trigonal chromium molybdenum oxide (CrMo2O8) [P-3m1] by TASK => calculated band gap 0.00 eV
CaMnSb2 [P4/nmm], +3% biaxial strain in the (001) plane by HSE06 => largest on-site spin moment 4.311 μ_B
SnGeSe4 [P-42c] by LDA (remark: doubtful: it relaxed to a cell whose proportions differ from the given one's by over 8%) => optical transition energy (median) 3.472 eV
monoclinic C2P2O6S2 [C2/c], at 6 gigapascals by r2SCAN+D4+SOC => hole eff. mass (directional harmonic avg.) 0.949 m_0
tetragonal rubidium magnesium antimonide (RbMg4Sb3) [P4/mmm], -0.5% [001] uniaxial strain by r²SCAN => V/N 31.2 Å^3/atom
tetragonal intermetallic Nb5MnPt4 [P4/mmm] by HISS (remark: doubtful) => DOS within ~0.2 eV of E_F 0.431 states/eV per atom
orthorhombic Y2TaN3O [Immm], at 5 gigapascals by PBEsol => V/N 13.1 Å^3/atom
triclinic C6H16CoN10O8 [P-1], (001) biaxial strain, ε = +3.6% by rVV10 => net magnetization 0.07 μB/atom
tetragonal barium iron oxide (Ba2Fe2O5) [P4/mmm], spiral magnetic structure, 90° turn angle by r²SCAN => net magnetization 0.00 μB/atom
Cs2SrSnGeS4 [Cm] by evGW0@r2SCAN => calculated band gap 2.04 eV
cubic intermetallic IrCo [Pm-3m] by r²SCAN (remark: not the ground state) => V/N 13.1 Å^3/atom
orthorhombic CaGa2Se2Te2 [Cccm] by r²SCAN => hole eff. mass (directional harmonic avg.) 0.544 m_0